crystal	system	theory	remark	d33 [pm/V]	thin-film piezoelectric coefficient d33,f along c, substrate-clamped [pm/V]
Hf-doped wurtzite Al0.67Sc0.33N with Hf on 12.5% of cation sites and charge-compensating vacancies on 4.17% of cation sites	0 GPa, Al24Sc16Hf6N48 quasirandom supercell, single configuration, one polar domain	DFT (PBEsol)	the same calculation in r2SCAN+rVV10 missed its lab check; functionals disagree widely	83.3	29.15